Calculated properties

Crystal	Symmetry	Theory	Remark	Result
Na₃Mn₂SbO₆	C2/m, no. 12	Boltzmann equation in r²SCAN+U	-	relative contribution of phonon coherences to the lattice thermal conductivity at 300 K (BTE, r2SCAN+U) 6.06 %; average phonon linewidth-to-frequency ratio at 300 K from the Boltzmann transport equation with r2SCAN+U 2.48 %
Rh₃Ge₅	P2₁/c, no. 14	r²SCAN	-	modulus of rigidity 70 GPa; elastic modulus 181 GPa
Ir₂Si	Pnma, no. 62	r²SCAN	-	net transport spin polarization along the majority-spin direction 0.00 %; smallest principal value of the plasma frequency tensor 2.72 eV; maximum plasma frequency over all directions 3.43 eV; resistivity scaling figure of merit ρ_0 × λ 17.8 10⁻¹⁶ Ω m²; ρλ along the best axis 15.4 10⁻¹⁶ Ω m²; resistivity–mean free path product along the least favorable axis 24.5 10⁻¹⁶ Ω m²
BaH(OH)	Pnma, no. 62	r²SCAN	-	r2SCAN high-frequency relative permittivity 3.52
zircon-type NbBO₄	-	G0W0 from r²SCAN (with r²SCAN's spin-orbit coupling added)	-	theoretical smallest direct gap from G0W0 with spin-orbit coupling 4.35 eV; theoretical minimum direct gap minus fundamental gap from G0W0 with spin-orbit coupling 0.00 eV
Dy3Co2Ga9	Immm	r²SCAN	4f moments left out	net magnetization 0.0 μ_B/atom
Sc₃ZnO	Pm3̄m, no. 221	r²SCAN	-	theoretical bandgap energy 0.0 eV
cubic lutetium pyrogermanate	-	r²SCAN	-	BTE-calculated LTC along the a axis at 300 K using r2SCAN 4.69 W/m·K; κ_L along b at 300 K (r2SCAN, phonon BTE) 4.69 W/m·K; lattice contribution to the c-axis thermal conductivity at 300 K from Boltzmann transport theory at the r2SCAN level 4.69 W/m·K; phonon mean-free-path at a normalised accumulated thermal conductivity of 0.5 at 300 K (Peierls–Boltzmann equation, r²SCAN) 42.6 nm; isotopically pure average lattice thermal conductivity at 300 K (r2SCAN, BTE) 4.71 W/m·K; four-phonon contribution to the total scattering rate of heat-carrying phonons at 300 K (BTE, r2SCAN) 11.9 %